{"compound": "Au2CuIn", "space_group": "I-4m2", "system": "Hg substituting for In, 1 in 9", "method": "DFT (PBEsol)", "density of states within about 0.4 eV of the Fermi level [states/eV per atom]": 0.296}